## reaction Mo(CH2CHCH2)Cp(CO)2* → MoCp(CO)2* + CH2CHCH2* on Mo(110) precovered with 1.1 (Cp) per nm², slab area 1.75 × 10⁻¹⁴ cm² per cell
r2SCAN+rVV10//rev-vdW-DF2 results
remark: the same calculation in rev-vdW-DF2 missed its lab check on clean surfaces' barriers; the saddle has no imaginary mode on a rigid slab
transition-state energy relative to the gas-phase reactant: -5.58 eV

## reaction RuCp2* → Ru(Cp)* + (Cp)* on Ru(0001) precovered with 1.3 (Cp) per nm², slab area 1.59 × 10⁻¹⁴ cm² per cell
RPBE//rev-vdW-DF2 results
remark: DFT didn't follow the whole path
transition-state energy relative to the gas-phase reactant: 2.46 eV